Simulation summary

crystal; case; theory; remark; result
Pbca-HfO2 (antipolar orthorhombic polymorph); on a (101) polar-phase template at 0% epitaxial strain, each phase in its own minimum-energy orientation; r²SCAN+rVV10; -; "mean Bader net atomic charge on hafnium 2.73 e; mean Bader net atomic charge on oxygen -1.37 e"
polar orthorhombic (Pca21) Hf0.5Zr0.5O2; clamped to the polar phase's (111) plane at 0% biaxial strain, in its own lowest orientation, one quasi-random Hf16Zr16O64 cell; r²SCAN+rVV10; -; "mean Bader net atomic charge on hafnium 2.73 e; mean Bader net atomic charge on zirconium 2.69 e; mean Bader net atomic charge on oxygen -1.36 e"
P42/nmc-phase HfO2 with 3.12% O-site vacancies left uncompensated; Hf32O62 supercell in its lowest-energy orientation, clamped to the -2% biaxially strained (111) plane of the polar phase; r²SCAN+rVV10; the tetragonal cell is distorted, and is tetragonal only on average; "mean Bader net atomic charge on hafnium 2.65 e; mean Bader net atomic charge on oxygen -1.37 e"